gaseous PbH4, name: lead tetrahydride by binary-encounter-Bethe (BEB) theory on Hartree-Fock orbitals with an ωB97M-V threshold (remark: not checked against measurements; too low, as an outer core shell is left out) → kiz (Maxwellian, Te = 2 eV) 2.6e-16 m³/s, kiz (Maxwellian, Te = 3 eV) 2.1e-15 m³/s, kiz (Maxwellian, Te = 5 eV) 1.3e-14 m³/s, kiz (Maxwellian, Te = 10 eV) 5.8e-14 m³/s
gaseous Ni(CO)3(PF3), name: tricarbonyl(trifluorophosphine)nickel by binary-encounter-Bethe (BEB) theory on Hartree-Fock orbitals with an ωB97M-V threshold (remark: not checked against measurements; its ionization threshold is unsure; Hartree-Fock's electronic state may differ from DFT's) → kiz (Maxwellian, Te = 2 eV) 2.2e-16 m³/s, kiz (Maxwellian, Te = 3 eV) 1.5e-15 m³/s, kiz (Maxwellian, Te = 5 eV) 1.1e-14 m³/s, kiz (Maxwellian, Te = 10 eV) 6.7e-14 m³/s
gaseous Mg(tBu)Cl, name: (tert-butyl)chloromagnesium by binary-encounter-Bethe (BEB) theory on Hartree-Fock orbitals with an ωB97M-V threshold (remark: not checked against measurements) → kiz (Maxwellian, Te = 2 eV) 5.4e-16 m³/s, kiz (Maxwellian, Te = 3 eV) 3.9e-15 m³/s, kiz (Maxwellian, Te = 5 eV) 2.4e-14 m³/s, kiz (Maxwellian, Te = 10 eV) 1.2e-13 m³/s
gaseous GeCl2(OiPr), name: dichloro(isopropoxo)germanium by binary-encounter-Bethe (BEB) theory on Hartree-Fock orbitals with an ωB97M-V threshold (remark: not checked against measurements) → kiz (Maxwellian, Te = 2 eV) 2.8e-16 m³/s, kiz (Maxwellian, Te = 3 eV) 2.6e-15 m³/s, kiz (Maxwellian, Te = 5 eV) 1.9e-14 m³/s, kiz (Maxwellian, Te = 10 eV) 1.1e-13 m³/s
gaseous MgH(NH2), name: amidohydridomagnesium by binary-encounter-Bethe (BEB) theory on Hartree-Fock orbitals with an ωB97M-V threshold (remark: not checked against measurements) → kiz (Maxwellian, Te = 2 eV) 3.5e-16 m³/s, kiz (Maxwellian, Te = 3 eV) 2.4e-15 m³/s, kiz (Maxwellian, Te = 5 eV) 1.3e-14 m³/s, kiz (Maxwellian, Te = 10 eV) 5.5e-14 m³/s
gaseous Si(SiH3)F3, name: trifluoro(silyl)silane by binary-encounter-Bethe (BEB) theory on Hartree-Fock orbitals with an ωB97M-V threshold (remark: not checked against measurements) → kiz (Maxwellian, Te = 2 eV) 6.7e-17 m³/s, kiz (Maxwellian, Te = 3 eV) 7.8e-16 m³/s, kiz (Maxwellian, Te = 5 eV) 6.9e-15 m³/s, kiz (Maxwellian, Te = 10 eV) 4.6e-14 m³/s
gaseous Cu(allyl), name: (allyl)copper by binary-encounter-Bethe (BEB) theory on Hartree-Fock orbitals with an ωB97M-V threshold (remark: not checked against measurements; Hartree-Fock's electronic state may differ from DFT's) → kiz (Maxwellian, Te = 2 eV) 6e-16 m³/s, kiz (Maxwellian, Te = 3 eV) 3.4e-15 m³/s, kiz (Maxwellian, Te = 5 eV) 1.7e-14 m³/s, kiz (Maxwellian, Te = 10 eV) 7.6e-14 m³/s
gaseous CdMe2, name: dimethylcadmium by binary-encounter-Bethe (BEB) theory on Hartree-Fock orbitals with an ωB97M-V threshold (remark: not checked against measurements; its ionization threshold is unsure) → kiz (Maxwellian, Te = 2 eV) 3.2e-16 m³/s, kiz (Maxwellian, Te = 3 eV) 2.4e-15 m³/s, kiz (Maxwellian, Te = 5 eV) 1.5e-14 m³/s, kiz (Maxwellian, Te = 10 eV) 7.4e-14 m³/s
gaseous Si(CF3)F2, name: difluoro(trifluoromethyl)silicon by binary-encounter-Bethe (BEB) theory on Hartree-Fock orbitals with an ωB97M-V threshold (remark: not checked against measurements) → kiz (Maxwellian, Te = 2 eV) 6.1e-17 m³/s, kiz (Maxwellian, Te = 3 eV) 5.2e-16 m³/s, kiz (Maxwellian, Te = 5 eV) 4.3e-15 m³/s, kiz (Maxwellian, Te = 10 eV) 3.2e-14 m³/s
gaseous VO2, name: vanadium dioxide by binary-encounter-Bethe (BEB) theory on Hartree-Fock orbitals with an ωB97M-V threshold (remark: not checked against measurements; its ionization threshold is unsure; Hartree-Fock's electronic state may differ from DFT's) → kiz (Maxwellian, Te = 2 eV) 9.3e-17 m³/s, kiz (Maxwellian, Te = 3 eV) 8.3e-16 m³/s, kiz (Maxwellian, Te = 5 eV) 6e-15 m³/s, kiz (Maxwellian, Te = 10 eV) 3.4e-14 m³/s
gaseous WF2Cl, name: chlorodifluorotungsten by binary-encounter-Bethe (BEB) theory on Hartree-Fock orbitals with an ωB97M-V threshold (remark: not checked against measurements; Hartree-Fock's electronic state may differ from DFT's) → kiz (Maxwellian, Te = 2 eV) 1.7e-16 m³/s, kiz (Maxwellian, Te = 3 eV) 1.4e-15 m³/s, kiz (Maxwellian, Te = 5 eV) 9.7e-15 m³/s, kiz (Maxwellian, Te = 10 eV) 5.4e-14 m³/s
gaseous Ir(OAc), name: (acetato)iridium by binary-encounter-Bethe (BEB) theory on Hartree-Fock orbitals with an ωB97M-V threshold (remark: not checked against measurements; its ionization threshold is unsure; Hartree-Fock's electronic state may differ from DFT's; a ground state's spin is unsure) → kiz (Maxwellian, Te = 2 eV) 4.4e-16 m³/s, kiz (Maxwellian, Te = 3 eV) 3.1e-15 m³/s, kiz (Maxwellian, Te = 5 eV) 1.9e-14 m³/s, kiz (Maxwellian, Te = 10 eV) 9.2e-14 m³/s
gaseous NHCl2, name: dichloroamine by binary-encounter-Bethe (BEB) theory on Hartree-Fock orbitals with an ωB97M-V threshold (remark: not checked against measurements) → kiz (Maxwellian, Te = 2 eV) 1.5e-16 m³/s, kiz (Maxwellian, Te = 3 eV) 1.4e-15 m³/s, kiz (Maxwellian, Te = 5 eV) 9.8e-15 m³/s, kiz (Maxwellian, Te = 10 eV) 5.4e-14 m³/s
gaseous SiMe(NH2)3, name: triamino(methyl)silane by binary-encounter-Bethe (BEB) theory on Hartree-Fock orbitals with an ωB97M-V threshold (remark: not checked against measurements) → kiz (Maxwellian, Te = 2 eV) 3.2e-16 m³/s, kiz (Maxwellian, Te = 3 eV) 2.6e-15 m³/s, kiz (Maxwellian, Te = 5 eV) 1.7e-14 m³/s, kiz (Maxwellian, Te = 10 eV) 9e-14 m³/s
gaseous SiF2(NCO), name: difluoro(isocyanato)silicon by binary-encounter-Bethe (BEB) theory on Hartree-Fock orbitals with an ωB97M-V threshold (remark: not checked against measurements) → kiz (Maxwellian, Te = 2 eV) 9.3e-17 m³/s, kiz (Maxwellian, Te = 3 eV) 7.9e-16 m³/s, kiz (Maxwellian, Te = 5 eV) 5.9e-15 m³/s, kiz (Maxwellian, Te = 10 eV) 3.8e-14 m³/s
gaseous AlCl(SMe), name: chloro(methanethiolato)aluminium by binary-encounter-Bethe (BEB) theory on Hartree-Fock orbitals with an ωB97M-V threshold (remark: not checked against measurements) → kiz (Maxwellian, Te = 2 eV) 6.1e-16 m³/s, kiz (Maxwellian, Te = 3 eV) 4e-15 m³/s, kiz (Maxwellian, Te = 5 eV) 2.3e-14 m³/s, kiz (Maxwellian, Te = 10 eV) 1e-13 m³/s
gaseous BeBr, name: beryllium monobromide by binary-encounter-Bethe (BEB) theory on Hartree-Fock orbitals with an ωB97M-V threshold (remark: not checked against measurements) → kiz (Maxwellian, Te = 2 eV) 3.6e-16 m³/s, kiz (Maxwellian, Te = 3 eV) 2.4e-15 m³/s, kiz (Maxwellian, Te = 5 eV) 1.3e-14 m³/s, kiz (Maxwellian, Te = 10 eV) 5.6e-14 m³/s
gaseous Ta(NtBu)(NMe2)2, name: (tert-butylimido)bis(dimethylamido)tantalum by binary-encounter-Bethe (BEB) theory on Hartree-Fock orbitals with an ωB97M-V threshold (remark: not checked against measurements; Hartree-Fock's electronic state may differ from DFT's) → kiz (Maxwellian, Te = 2 eV) 1.5e-15 m³/s, kiz (Maxwellian, Te = 3 eV) 8.7e-15 m³/s, kiz (Maxwellian, Te = 5 eV) 4.8e-14 m³/s, kiz (Maxwellian, Te = 10 eV) 2.3e-13 m³/s
gaseous Cr(PF3)2, name: bis(trifluorophosphine)chromium by binary-encounter-Bethe (BEB) theory on Hartree-Fock orbitals with an ωB97M-V threshold (remark: not checked against measurements; Hartree-Fock's electronic state may differ from DFT's) → kiz (Maxwellian, Te = 2 eV) 6.5e-16 m³/s, kiz (Maxwellian, Te = 3 eV) 3.1e-15 m³/s, kiz (Maxwellian, Te = 5 eV) 1.5e-14 m³/s, kiz (Maxwellian, Te = 10 eV) 7.4e-14 m³/s
gaseous GeF(dmamp), name: (1-dimethylamino-2-methyl-2-propoxo)fluorogermanium by binary-encounter-Bethe (BEB) theory on Hartree-Fock orbitals with an ωB97M-V threshold (remark: not checked against measurements) → kiz (Maxwellian, Te = 2 eV) 4.3e-16 m³/s, kiz (Maxwellian, Te = 3 eV) 3.4e-15 m³/s, kiz (Maxwellian, Te = 5 eV) 2.3e-14 m³/s, kiz (Maxwellian, Te = 10 eV) 1.3e-13 m³/s
gaseous HfEt(NMe2), name: (dimethylamido)(ethyl)hafnium by binary-encounter-Bethe (BEB) theory on Hartree-Fock orbitals with an ωB97M-V threshold (remark: not checked against measurements; Hartree-Fock's electronic state may differ from DFT's; the spin-orbit correction may lower a closed shell slightly too much) → kiz (Maxwellian, Te = 2 eV) 2.5e-15 m³/s, kiz (Maxwellian, Te = 3 eV) 1.1e-14 m³/s, kiz (Maxwellian, Te = 5 eV) 4.3e-14 m³/s, kiz (Maxwellian, Te = 10 eV) 1.7e-13 m³/s
gaseous AlFBr2, name: dibromofluoroaluminium by binary-encounter-Bethe (BEB) theory on Hartree-Fock orbitals with an ωB97M-V threshold (remark: not checked against measurements) → kiz (Maxwellian, Te = 2 eV) 1.9e-16 m³/s, kiz (Maxwellian, Te = 3 eV) 1.9e-15 m³/s, kiz (Maxwellian, Te = 5 eV) 1.4e-14 m³/s, kiz (Maxwellian, Te = 10 eV) 7.5e-14 m³/s
gaseous AuBr2, name: gold dibromide by binary-encounter-Bethe (BEB) theory on Hartree-Fock orbitals with an ωB97M-V threshold (remark: not checked against measurements; Hartree-Fock's electronic state may differ from DFT's) → kiz (Maxwellian, Te = 2 eV) 2.9e-16 m³/s, kiz (Maxwellian, Te = 3 eV) 2.6e-15 m³/s, kiz (Maxwellian, Te = 5 eV) 1.7e-14 m³/s, kiz (Maxwellian, Te = 10 eV) 9e-14 m³/s
gaseous Se(NMe2)(OH), name: (dimethylamido)(hydroxo)selenium by binary-encounter-Bethe (BEB) theory on Hartree-Fock orbitals with an ωB97M-V threshold (remark: not checked against measurements) → kiz (Maxwellian, Te = 2 eV) 4.6e-16 m³/s, kiz (Maxwellian, Te = 3 eV) 3.1e-15 m³/s, kiz (Maxwellian, Te = 5 eV) 1.8e-14 m³/s, kiz (Maxwellian, Te = 10 eV) 9e-14 m³/s